{"compound": "OH-terminated α-Al2O3(1-102) with terminal and bridging OH densities of 4.1 and 4.1 nm⁻², respectively", "system": "surface Al atom (bonded to 5 O, and to O of the adsorbate; 1.6 Å below the adsorbate-free surface's top heavy atom; one of 2 alike) beside reacted acetylacetone (enol) (split into C5H7O2 (on Al) and H (on O)), adsorbed at an areal density of 0.82/nm²", "method": "r2SCAN ΔSCF on r2SCAN+rVV10 geometries", "remark": "its calibration, in a metal, may not carry over; other products may be lower", "E_B(Al 2p3/2) (adsorbate-free surface E_vac = 0, calibrated to one experimental line) [eV]": 79.49}
{"compound": "adsorbate-free Al (111) facet", "system": "surface Al atom (bonded to 11 Al, and to Zn of the adsorbate; 2.3 Å below the adsorbate-free surface's top heavy atom; one of 2 alike) beside the adsorbed product of the step ZnEt* → Zn* + Et* (earlier: ZnEt2 dissociates at its bond to Et), adsorbed at an areal density of 0.91/nm²", "method": "PBEsol ΔSCF on r2SCAN+rVV10 geometries", "remark": "its lab check passed, but had no case like this; the product may have lower forms", "Al 2p3/2 binding energy (referenced to the Fermi level, calibrated to one measured line) [eV]": 72.68, "ΔE_B(Al 2p3/2) relative to the substrate line [eV]": 0.04}
{"compound": "clean (10-10) surface of AlN", "system": "surface Al atom (bonded to 3 N, and to N of the adsorbate; 0.1 Å above the adsorbate-free surface's top heavy atom; one of 3 alike) beside reacted W(NtBu)2(NMe2)2 (split into C10H24N3W (on Al and N) and C2H6N (on Al)), adsorbed at an areal density of 0.59/nm²", "method": "HSE06 ΔSCF on r2SCAN+rVV10 geometries", "remark": "its lab check passed, but had no case like this; its calibration, in a metal, may not carry over; other products may be lower", "E_B(Al 2p3/2) (adsorbate-free surface E_vac = 0, calibrated to one experimental line) [eV]": 77.53}
{"compound": "hydroxylated (010) surface of β-Ga2O3 with OH densities of 5.8 nm⁻² (terminal) and 5.8 nm⁻² (bridging)", "system": "Al atom (in AlCl2; bonded to 2 Cl, and to 3 O of the surface) of the adsorbed product of the step O-H* + AlCl3 → O-AlCl2* + HCl, adsorbed at an areal density of 0.73/nm²", "method": "r2SCAN ΔSCF on r2SCAN+rVV10 geometries", "remark": "its lab check passed, but had no case like this; its calibration, in a metal, may not carry over; the product may have lower forms", "E_B(Al 2p3/2) (adsorbate-free surface E_vac = 0, calibrated to one experimental line) [eV]": 79.83}
{"compound": "clean (110) surface of NiAl", "system": "surface Al atom (bonded to 6 Ni and 4 Al, and to O of the adsorbate; 0.1 Å above the adsorbate-free surface's top heavy atom) beside intact adsorbed phenol, adsorbed at an areal density of 1.08/nm²", "method": "PBEsol ΔSCF on r2SCAN+rVV10 geometries", "remark": "its lab check passed, but had no case like this; its calibration, in a metal, may not carry over", "Al 2p3/2 binding energy (referenced to the Fermi level, calibrated to one measured line) [eV]": 72.77}